Calculated properties

[DFT (r2SCAN)] low-density amorphous InGaZnO4 (5.53 g/cm³), Zn atom (neighbours O at 1.80, 1.88 and 2.20 Å; nearest metal Zn at 2.90 Å; 2.41 Å from the defect) at an O vacancy (charge +2; the missing O was bonded to 2 Ga and 3 Zn; nearest metals Zn at 2.1 Å, Ga at 2.2 Å, Zn at 2.4 Å, Zn at 2.4 Å and Ga at 2.8 Å) (remark: such values missed their lab check; a learned potential made the glass; includes a lasting rearrangement of the glass): ⁶⁷Zn quadrupole coupling constant (C_Q) = -51.5 MHz, asymmetry ηQ of the quadrupole coupling tensor = 0.67